{"formula": "rhombohedral As2BaNi2O8", "sg": "R-3", "xc": "r2SCAN", "formation energy from the elements [eV/atom]": -1.75}